{"formula": "Sr2LaAlO5", "sg": "Ima2", "xc": "DFT-r2SCAN", "mean atomic volume [Å3/atom]": 14.4}